Pt(001) on NiGe(011) (MnP structure) / r2SCAN+rVV10 (remark: this method failed its lab check) / ideal work of separation: 3.66 J m⁻² / effective work of adhesion min(W<sub>sep</sub>, 2γ_metal): 3.66 J m⁻² / contact angle θ: 62 degrees
film of WB (001) [I4<sub>1</sub>/amd] on CsS (011) [Immm] / r2SCAN+rVV10 (remark: this method failed a lab check: work of separation) / ideal work of separation: 0.39 J m⁻²
Al0.0625Ga0.9375N/Al0.875Ga0.125N on GaN(0001) / HSE06 with spin–orbit coupling / conduction band offset E<sub>c</sub>(Al<sub>0.875</sub>Ga<sub>0.125</sub>N) − E<sub>c</sub>(Al<sub>0.0625</sub>Ga<sub>0.9375</sub>N): 1.042 eV / calculated band gap E<sub>g</sub> of Al<sub>0.0625</sub>Ga<sub>0.9375</sub>N: 3.346 eV / calculated band gap E<sub>g</sub> of Al<sub>0.875</sub>Ga<sub>0.125</sub>N: 4.799 eV
film of ZnGeAs<sub>2</sub> (100) [I-42d] on Si<sub>3</sub>Ge (110) [P-4m2] [diamond structure (100)], coincidence cell 2 / r2SCAN+rVV10 / distance between the closest film and substrate atoms: 2.32 angstrom